First-principles data

| Crystal | System | Theory | Remark | Quadrupole coupling C_Q of ¹⁷O [MHz] |
|---|---|---|---|---|
| low-density a-InGaZnO4 (ρ = 5.24 g/cm³) | O atom (bonded to 2 In and 1 Zn; 3.10 Å from the defect) at interstitial H (charge +1; as a hydroxyl; nearest metals Zn at 2.6 Å, Zn at 2.6 Å, In at 2.8 Å, In at 2.9 Å and Ga at 3.2 Å) | HSE06 on r²SCAN geometries | such values missed their lab check; a learned potential made the glass | 5.79 |